First-principles data

Q: What does PBEsol give for Mn2La2O3Te2 (Immm)?
A: The compression modulus is 70 GPa.

Q: What does PBEsol give for La2AsTe (R-3m)?
A: The compression modulus is 66 GPa.

Q: What does GFN1-xTB (tight binding) give for ordered In0.4Al0.6P (I-4m2)?
A: The compression modulus is 69 GPa.

Q: What does PET-OMat-S (machine-learned potential) give for TaTi3N2 (Imm2)?
A: The compression modulus is 185 GPa.

Task: estimate the SG4 result for Sn2Ca6O (Fm-3m).
Answer: compression modulus 43 GPa

Q: What does PET-OMAD-S (machine-learned potential) give for TiWSiGe3 (C2)?
A: The compression modulus is 157 GPa.

Task: estimate the HSE06 result for TiMoNi2Zn2 (P-3m1).
Answer: compression modulus 176 GPa

Task: estimate the WC result for ordered Cs0.5Rb0.5HCl2 (I422).
Answer: compression modulus 12 GPa